DFT results

Within PBEsol, tetragonal Cu8Ag4RhNiCo2 (P4mm, tetragonal) is found to have a volumetric mass density of 9.966 g/cm3, an average nearest-neighbor distance ⟨dNN⟩ of 2.577 Å, a unit-cell edge length a of 3.819 Å, a unit-cell parameter c of 13.93 Å, a mean nearest-neighbour (NN) distance of nickel for a coordination number of 12 of 2.612 Å and a mean nearest-neighbour (NN) distance of rhodium for a coordination number of 12 of 2.645 Å. Within PBE, In4AsP3 (P-43m) is found to have a volumetric mass density of 4.783 g/cm3, an average nearest-neighbor distance ⟨dNN⟩ of 2.598 Å, a unit-cell edge length a of 6.016 Å, a mean nearest-neighbour (NN) distance of phosphorus for a coordination number of 4 of 2.591 Å and a mean nearest-neighbour (NN) distance of arsenic for a coordination number of 4 of 2.648 Å. Within PBEsol, cubic ordered Zn0.25Hg0.75S (P-43m, cubic) is found to have a volumetric mass density of 6.942 g/cm3, an average nearest-neighbor distance ⟨dNN⟩ of 2.416 Å, a unit-cell edge length a of 5.751 Å, a mean nearest-neighbour (NN) distance of mercury for a coordination number of 4 of 2.545 Å and a mean nearest-neighbour (NN) distance of zinc for a coordination number of 4 of 2.339 Å. monoclinic TiHfPbCaO6 (Pm, monoclinic) was studied in PBEsol, where its volumetric mass density equals 7.273 g/cm3, its average nearest-neighbor distance ⟨dNN⟩ equals 2.017 Å, its unit-cell edge length a equals 4.168 Å, its b-axis lattice constant equals 3.956 Å, its unit-cell parameter c equals 7.887 Å and its conventional unit-cell parameter β equals 90.06 deg. Within r2SCAN, Co3NiSi2 (Pm) is found to have a volumetric mass density of 7.694 g/cm3, an average nearest-neighbor distance ⟨dNN⟩ of 2.297 Å, a unit-cell edge length a of 4.852 Å, a b-axis lattice constant of 3.703 Å, a unit-cell parameter c of 7.009 Å and a conventional unit-cell parameter β of 91.04 deg. cubic ordered HgTe0.25Se0.75 (P-43m, cubic) was studied in PBEsol, where its volumetric mass density equals 7.979 g/cm3, its average nearest-neighbor distance ⟨dNN⟩ equals 2.689 Å, its unit-cell edge length a equals 6.239 Å, its mean nearest-neighbour (NN) distance of tellurium for a coordination number of 4 equals 2.780 Å and its mean nearest-neighbour (NN) distance of selenium for a coordination number of 4 equals 2.676 Å. Within PBEsol, tetragonal ordered Al0.5In0.5N (P-4m2, tetragonal) is found to have a volumetric mass density of 5.523 g/cm3, an average nearest-neighbor distance ⟨dNN⟩ of 1.975 Å, a mean nearest-neighbour (NN) distance of indium for a coordination number of 4 of 2.139 Å and a mean nearest-neighbour (NN) distance of aluminum for a coordination number of 4 of 1.921 Å. Within PBEsol, Ga2SbP (P-4m2) is found to have a volumetric mass density of 5.041 g/cm3, an average nearest-neighbor distance ⟨dNN⟩ of 2.459 Å, a mean nearest-neighbour (NN) distance of phosphorus for a coordination number of 4 of 2.414 Å and a mean nearest-neighbour (NN) distance of antimony for a coordination number of 4 of 2.593 Å.